First-principles data

Na3Ba3AsSb2, slab model of the (10-10) surface, about 7 Å thick (on the ordered crystal's own axes) / hybrid DFT (HSE06) / IP: 3.11 eV
(110)-oriented BaSnNb2O8 surface (C2/m), 10.0 Å film / DFT (LDA) / IP: 6.48 eV
(100)-oriented Sc2S2Se surface (Immm), 11.1 Å film / GAM / IP: 5.16 eV
InSe2 (C2/m), sheet, 2 layers / rVV10 / IP: 5.64 eV
Tl5InS4 (C2/m), sheet, 2 layers / rev-vdW-DF2 / IP: 4.72 eV
(010)-oriented BaAuBiSe3 surface (P2_1/m), 8.5 Å film / hybrid DFT (HSE06) (remark: doubtful: the cells may differ in a second way, such as a distortion that only some of them made, so their differences needn't come from the stated change) / IP: 6.12 eV
(101)-oriented Rb2TeAt6 surface (I4/m), 13.5 Å film / hybrid DFT (HSE06) / IP: 5.96 eV
SrZrO3 (strontium zirconium trioxide) (C2/c), (001)-oriented surface, 11.1 Å film / hybrid DFT (HSE06) / IP: 6.17 eV